crystal, case, theory, remark, result
Ti(N(CH3)2)2(C2H5)Cl adsorbed on Al-terminated γ-TiAl(110), -, rev-vdW-DF2, this method missed its lab check, "formation energy referenced to solid Ti and gas-phase CH4, NH3, HCl and H2 0.61 eV"
CHCHCHC(CH)CHC adsorbed on Rh(111) already carrying 4.0 CO adsorbates per square nanometre, 1.01 nm² surface supercell, optB88-vdW//rev-vdW-DF2, the same calculation in rev-vdW-DF2 missed its lab check on clean surfaces, "E_form using CH4 gas and H2 gas as references 6.74 eV; change in adsorbate binding energy from the clean surface (positive = weakened, negative = strengthened) -0.13 eV"
one added water molecule (whole or as two hydroxyls) in amorphous InGaZnO4 of low density (4.75 g/cm³), "at a site beside a void where it rests at charge 0 as two hydroxyls, with O bonded to In at 2.08 Å, In at 2.10 Å, and O bonded to In at 2.03 Å, Fermi level at the conduction band minimum, against water vapour", DFT-HSE06, "a learned potential made the glass; not checked against measurements, and a related check on crystals missed; without dispersion; one site in one model", ΔEf (charge 0) -1.64 eV
one F atom replacing one O atom in amorphous In-Ga oxide (In:Ga atomic ratio 1:2), "at an O site originally bonded to Ga at 1.85 Å, In at 2.12 Å, In at 2.19 Å, Ga at 2.21 Å, Fermi level at the conduction band minimum, against ½F2 and ½O2", DFT-r2SCAN, "a learned potential made the glass; not checked against measurements; one site in one model; the ion has left its site, so it's more like an interstitial near a neutral vacancy", ΔEf (charge -1) 1.05 eV
O-site N dopant in amorphous InGaZnO (In/Ga/Zn = 3/2/1), "on O site, pre-defect bond distances 1.97 Å to Ga and 2.12/2.19/2.22 Å to In, EC − EF = 0, w.r.t. ½N2 and ½O2", DFT-HSE06, "a learned potential made the glass; not checked against measurements, and a related check on crystals missed; a single hole may be bound too weakly; one site in one model", ΔEf (charge 0) 4.72 eV
Mo(N(CH3)2) adsorbed on Mo(110) precovered with 10.7 O per nm², 1.12 nm² surface supercell, r2SCAN+rVV10//rev-vdW-DF2, "the same calculation in rev-vdW-DF2 missed its lab check on clean surfaces; the layer rearranges into a higher form than its reference, and a lower one may exist; the layer has a lower arrangement that the search missed", "ΔE_form (ref. Mo(s), CH4(g), NH3(g), H2(g)) 2.24 eV; change in adsorbate binding energy from the clean surface (positive = weakened, negative = strengthened) 0.25 eV"
CH2N(CH)CH2/Pt(111), -, r2SCAN+rVV10//rev-vdW-DF2, the same calculation in rev-vdW-DF2 missed its lab check, "energy of formation from CH4(g), NH3(g) and H2(g) 3.47 eV"
Ru(cyclo[CCH2CH2CHCHCH2CH2CH])(CO)3 adsorbed on Ru(0001), -, RPBE//rev-vdW-DF2, the same calculation in rev-vdW-DF2 missed its lab check; a ligand is bound by another atom than usual, "ΔE_form (ref. Ru(s), CH4(g), H2O(g), H2(g)) 14.71 eV"
CNH2* on Al/Rh-terminated RhAl(110), -, RPBE//rev-vdW-DF2, the same calculation in rev-vdW-DF2 missed its lab check, "energy of formation from CH4(g), NH3(g) and H2(g) 2.06 eV"
one Cl atom replacing one O atom in amorphous Ga-Zn oxide (Ga:Zn atomic ratio 2:1), "site: O, original coordination: 3 Ga (1.87, 1.90, 1.94 Å), Fermi level: CBM, reference states: ½Cl2 and ½O2", DFT-r2SCAN, a learned potential made the glass; not checked against measurements; one site in one model, ΔEf (charge +1) 2.65 eV; ΔEf (charge -1) 3.41 eV
CH3O adsorbed on Ni/Si-terminated NiSi(010) (axes b < a < c), -, RPBE//rev-vdW-DF2, the same calculation in rev-vdW-DF2 missed its lab check, "energy of formation from CH4(g), H2O(g) and H2(g) 0.45 eV"
CCCHCH(O)O/W(110), -, optB88-vdW//rev-vdW-DF2, the same calculation in rev-vdW-DF2 missed its lab check, "energy of formation from CH4(g), H2O(g) and H2(g) 2.09 eV"
interstitial O in amorphous In-Ga-Zn oxide (In:Ga:Zn = 1:3:6), "at a site where it rests at charge 0 as a peroxide ion, with O bonded to Zn at 1.97 Å, In at 2.19 Å, and O bonded to Ga at 1.86 Å, Zn at 2.13 Å, Zn at 2.23 Å, Fermi level at the conduction band minimum, against ½O2", DD-PBE0, "a learned potential made the glass; not checked against measurements, and a related check on crystals missed; a single hole may be bound too weakly; one site in one model; a lower form of another sort isn't counted", ΔEf (charge -1) -0.81 eV
Ta(NH2)I/ε-TaN(10-11) (N-terminated surface), -, r2SCAN+rVV10//rev-vdW-DF2, the same calculation in rev-vdW-DF2 missed its lab check, "ΔE_form (ref. Ta(s), HI(g), NH3(g), H2(g)) -3.48 eV"
"CH3CCH2(ads) on Si-terminated WSi2(112), tetragonal phase", -, rev-vdW-DF2, this method missed its lab check, E_form using CH4 gas and H2 gas as references 2.12 eV
an interstitial H2 molecule in amorphous In-Ga-Zn oxide (In:Ga:Zn = 2:1:2), "mean over sites beside voids, Fermi level at the conduction band minimum, against H2 gas", HSE06 (relaxed in HSE06), a learned potential made the glass; not checked against measurements, "defect formation energy ΔEf (charge state 0, H2 not dissociated) 0.26 eV"
CH2C(O)CH2O adsorbed on Cu(111), -, optB88-vdW//rev-vdW-DF2, the same calculation in rev-vdW-DF2 missed its lab check, "energy of formation from CH4(g), H2O(g) and H2(g) 3.85 eV"
oxygen vacancy near the SiO2/Si(111) interface, "5.1 Å deep in amorphous SiO2 measured from interface 2, site bonded to 2 Si atoms, Fermi level at the VBM of Si, O2 molecules as reservoir", HISS, one site in one model; not checked against measurements, "ΔEf, charge state 0 5.77 eV"
an O vacancy near the interface of Al2O3 on Al0.25Ga0.75N(0001), "1.1 Å into the amorphous Al2O3 from interface 1, the Ga face, (0001), of Al0.25Ga0.75N against Al2O3, at a site bonded to 2 Al + 1 Ga, Fermi level at the VBM of Al0.25Ga0.75N, against O2 molecules", HISS, one site in one model; not checked against measurements, "ΔEf, charge state +1 2.69 eV; ΔEf, charge state 0 5.94 eV"
SiCl3 adsorbed on Si-terminated ZrSi2(021) (axes c < a < b), -, r2SCAN+rVV10//rev-vdW-DF2, the same calculation in rev-vdW-DF2 missed its lab check, "energy of formation from HCl(g), SiH4(g) and H2(g) -3.70 eV"
HCOO/Ni(111), -, r2SCAN+rVV10//rev-vdW-DF2, the same calculation in rev-vdW-DF2 missed its lab check, "energy of formation from H2O(g), CH4(g) and H2(g) 1.02 eV"
ZnF/Ir(111), -, RPBE//rev-vdW-DF2, the same calculation in rev-vdW-DF2 missed its lab check, "formation energy relative to Zn(s), HF(g) and H2(g) -1.03 eV"
Cl interstitial in an amorphous In-Ga mixed oxide (In:Ga = 1:5 by moles of metal), "site-averaged, EF at the CBM, relative to ½Cl2", DD-PBE0, a learned potential made the glass; not checked against measurements, ΔEf (charge -1) -1.28 eV
F on O's site in amorphous In-Ga-Zn oxide (In:Ga:Zn = 3:1:1), "mean over sites, Fermi level at the conduction band minimum, against ½F2 and ½O2", DFT-HSE06, a learned potential made the glass; not checked against measurements; some sites trap no further electrons, ΔEf (charge +1) -1.31 eV